Simulation summary

[r2SCAN ΔSCF on r2SCAN+rVV10 geometries] bare, unpassivated (110) RuAl, surface Ru atom (bonded to 6 Al and 4 Ru, and to F of the adsorbate; level with the adsorbate-free surface's top heavy atom) beside reacted ClF3 (split into Cl (on Al and Ru), F (on Al and Ru) and 2 × F (on Al)), coverage 1.00 per nm² (remark: its lab check passed, but had no case like this; other products may be lower): Ru 3d5/2 chemical shift referenced to the substrate's own Ru 3d5/2 line = -0.19 eV, Ru 3d5/2 CLS in the initial-state approximation, relative to the substrate peak = -0.06 eV, ΔBE_final(Ru 3d5/2) vs. substrate peak = -0.13 eV